compound & symmetry & case & theory & formation energy [eV] \\
\hline
ordered Ge$_{2.5}$Si$_{0.5}$N$_{4}$ & Pm & neutral O at an interstitial site, 28-atom cell, from the pure elements & SevenNet-l3i5 (machine-learned potential) & 1.1 \\
ordered AlP$_{0.5}$As$_{0.5}$ & Pm & neutral P vacancy (site 1 of 3), 24-atom cell, from the pure elements & DFT-r2SCAN & 4.6 \\